Calculated properties

C15 ZrFe2 in Fd-3m, no. 227 by GGA-PBEsol => unit-cell parameter a 6.918 Å; vs observed: a = 7.04 Å (MgCu2 type (C15))
(10-10)-oriented La3NiIn3Ge2 surface in P-62m, no. 189, 6.5 Å slab by GGA-PBEsol => theoretical Eg 0.00 eV